crystal & space group & system & method & remark & isotropic ¹¹⁵In hyperfine coupling a [MHz] & axial ¹¹⁵In hyperfine coupling b (A∥ = a + 2b) [MHz] \\
\hline
bixbyite In2O3 & Ia-3 & N on O's site next to a vacancy of In, charge +1, spin 1/2, on the In site with 6 O at a mean 2.19 Å, about C1 symmetry, nucleus: In with 6 O at 2.15 to 2.33 Å, 3.49 Å from the atom with the most spin & HSE06 hybrid DFT & this charge is never the stable one; the isotropic part lacks core polarization & 18.7 & 1.90 \\